Computed values

W(NtBu)2(NMe2)2 adsorbed on Ge(100)-(2×1), with one Cl on each dimer atom, adsorbed as the whole molecule, 0.39 per square nanometre / r2SCAN+rVV10 (remark: the gap nearly closes, so it's sensitive to the cell and method) / shortest nonbonded distance from adsorbate H to surface Cl: 2.81 Å
CoCp2 adsorbed on chlorinated monoclinic HfO2(-111), with 2.3 terminal Cl and 6.9 bridging Cl per nm², coverage 0.76 per nm², intact / r2SCAN+rVV10 (remark: the gap nearly closes, so it's sensitive to the cell and method) / shortest nonbonded distance from adsorbate H to surface Cl: 2.72 Å / largest change in Co-C bond length on adsorption: -0.055 Å / largest change in C-C bond length on adsorption: 0.017 Å